DFT-HSE06 run on RhZnSn [F-43m, cubic] finished: electronic DOS in a window of about ±0.2 eV centered on the Fermi energy = 0.411 states/eV per atom, mean Fermi speed = 10.39 10⁵ m/s
DFT-PBEsol run on Nb4N5 [I4/m, tetragonal], (100) facet, slab thickness = 13.7 Å finished: surface energy per unit area = 2.08 J/m^2
PET-OMat-S (machine-learned potential) run on Hf2NbVN4 [Cm, monoclinic] finished: volume per atom = 11.0 Å³/atom
DFT-PBEsol run on Sr5Ge2Si [I4/mcm], neutral Ge vacancy, 32-atom cell finished: electronic DOS in a window of about ±0.4 eV centered on the Fermi energy = 0.440 states/eV per atom
DFT-PBEsol run on MgCu2SiSe3Te [Cm, monoclinic] (remark: without LO-TO splitting) finished: ω_max(Γ) = 391 cm-1
r2SCAN+SOC run on EuBrI [Pnma] (remark: doubtful) finished: largest single-site spin moment (m_max) = 6.597 μ_B, largest orbital moment magnitude on any atom = 0.043 μ_B
DFT-HSE06 run on InAl3As4 [P3m1, trigonal], (11-20) facet, slab thickness = 6.1 Å finished: calculated direct gap E_g,dir = 1.692 eV
TM run on α-Gd2S3, (001) facet, slab thickness = 7.5 Å finished: E_vac − E_CBM = 5.15 eV
DFT-r2SCAN run on Sc2Mn3Al [R-3m, rhombohedral], neutral Mn vacancy, pure-element reservoirs, 24-atom supercell finished: formation enthalpy = 1.89 eV
PBEsol+SOC run on TiMn2Al [Fm-3m, cubic] (remark: doubtful) finished: electronic DOS in a window of about ±0.2 eV centered on the Fermi energy = 0.588 states/eV per atom, largest single-site spin moment (m_max) = 1.829 μ_B, largest orbital moment magnitude on any atom = 0.028 μ_B
DFT (LDA) run on SnGe [R3m, rhombohedral], neutral Sn vacancy (site 5 of 7), 42-atom host supercell finished: electronic DOS in a window of about ±0.4 eV centered on the Fermi energy = 0.223 states/eV per atom
DFT-r2SCAN run on Ti3Fe8Pt [P3m1, trigonal] (remark: doubtful) finished: length of lattice vector a = 4.823 Å, unit cell dimension c = 7.833 Å